Within HSE, SrAlNbO5 (C2/c) is found to have a theoretical largest energy gap near the Fermi level of 4.822 eV and a theoretical HOMO-LUMO gap of 4.822 eV.
Within r²SCAN, a neutral vacant cobalt site (VCo) in Al6Co2Rh3Ru (P4/mmm) (vs. pure elements, 48 atoms/cell) is found to have an energy of formation of 1.4 eV.